With LAK on r²SCAN geometries, we obtain for a Ga atom (bonded to 5 O; 3.70 Å from the defect) at interstitial H (charge +1; as a hydroxyl; nearest metals Ga at 2.4 Å, Zn at 2.5 Å, Ga at 3.1 Å, Ga at 3.2 Å and Ga at 3.3 Å) in amorphous In-Ga-Zn oxide (In:Ga:Zn = 1:4:1) (remark: such values missed their lab check; a learned potential made the glass; includes a lasting rearrangement of the glass) a nuclear quadrupole coupling constant C_Q of ⁷¹Ga of -7.3 MHz.